Calculated properties

Task: estimate the r2SCAN with HSE06 band edges result for InGaP2(001) contacted by Ti2AlN (remark: this method failed a lab check: a barrier's change between two contacts on one III–V crystal; this method failed a lab check: a barrier's change between two nitrides or other such compounds on Si or Ge).
Answer: electron Schottky barrier 0.53 eV and hole Schottky barrier 1.20 eV

Task: estimate the r2SCAN+rVV10 result for a rhombohedral Ni3Se2(10-11)/cubic HfN(100) junction.
Answer: work of separation (WoS) 1.99 J/m^2, closest atomic contact across the interface 1.90 Å and contact potential difference 2.49 eV

Task: estimate the r2SCAN+rVV10 with HSE06 band edges result for monolayer SnS2 stacked on monolayer ZrSSe (remark: this method failed a lab check: barrier for holes).
Answer: valence band lineup (ZrSSe measured from SnS2) 1.057 eV

Task: estimate the r2SCAN+rVV10 with HSE06 band edges result for monolayer GeH stacked on monolayer In2Se3-tet.
Answer: conduction band lineup (GeH measured from In2Se3-tet) 0.829 eV

Task: estimate the r2SCAN+rVV10 with HSE06 band edges result for the hexagonal Ru(10-11)/β-BaB2O4(11-20) interface (remark: this method failed a lab check: a barrier's change between two metals on one substrate).
Answer: electron Schottky barrier 3.04 eV and hole Schottky barrier 3.69 eV

Task: estimate the HSE06+SOC result for the AlAsSb (Sb fraction 0.9375)/InAs heterojunction, pseudomorphic on GaSb(110).
Answer: conduction band lineup (InAs measured from AlAs0.0625Sb0.9375) -1.412 eV, valence band lineup (AlAs0.0625Sb0.9375 measured from InAs) 0.184 eV, calculated energy gap of AlAs0.0625Sb0.9375 1.481 eV and calculated energy gap of InAs 0.253 eV

Q: What does r2SCAN+rVV10 give for an orthorhombic InGaN2(010) [wurtzite (10-10)]/orthorhombic AlGaN2(100) [wurtzite (11-20)] junction?
A: The work of separation (WoS) is 2.03 J/m^2, the closest atomic contact across the interface is 1.56 Å and the interface dipole is 0.27 eV.

Task: estimate the r2SCAN+rVV10 with HSE06 band edges result for the tetragonal ZnF2(100)/cubic FeSi(100) heterojunction.
Answer: valence band lineup (ZnF2 measured from FeSi) -3.50 eV and conduction band lineup (ZnF2 measured from FeSi) 1.20 eV

Q: What does r2SCAN+rVV10 give for an orthorhombic PbZrO3(001) (distorted by relaxation)/cubic VN(100) junction (remark: an idealized interface; this method failed its lab check)?
A: The frozen-ion inverse interfacial capacitance is 0.6 m²/F and the ΔEOT in the optical (ion-clamped) limit is 0.2 Å.

Q: What does r2SCAN+rVV10 give for a tetragonal Sr4As2O(001)/cubic Sc2O3(100) junction?
A: The work of separation (WoS) is 1.55 J/m^2, the closest atomic contact across the interface is 2.34 Å and the interface dipole is 1.74 eV.

Task: estimate the r²SCAN result for the amorphous-SiO2/mostly crystalline HfO2 interface with an oxide layer of Po and Dy in a 75:25 ratio (remark: a learned potential made the glass).
Answer: thickness increase 3.006 Å and energy per cation with respect to the bulk crystalline oxide -0.126 eV

Task: estimate the r2SCAN+rVV10 with HSE06 band edges result for the antiperovskite K3OI(110)/fluorite CaF2(110) heterojunction.
Answer: valence band lineup (K3OI measured from CaF2) 6.25 eV and conduction band lineup (K3OI measured from CaF2) -0.89 eV